First-principles data

Pt2Te3 (R-3m) (structure optimized with r2SCAN) was studied in LAK (remark: without dispersion, so weakly bound layers or chains may lie too far apart), where its Sharvin conductance per unit area through the (0001) plane equals 0.128 ×10¹⁵ S/m², its Sharvin conductance per unit area through the (10-10) plane equals 0.282 ×10¹⁵ S/m², its Sharvin conductance per unit area through the (11-20) plane equals 0.278 ×10¹⁵ S/m² and its Sharvin conductance per unit area through the (10-11) plane equals 0.283 ×10¹⁵ S/m².